ordered inverse spinel Zn2TiO4 by HSE06 hybrid DFT -> calculated Eg^dir 4.16 eV; vs experiment: Zn2TiO4 (cubic inverse spinel, Fd-3m): optical gap = 3.44 eV (direct Tauc plot, phase assigned within multiphase powder, diffuse reflectance Tauc plot)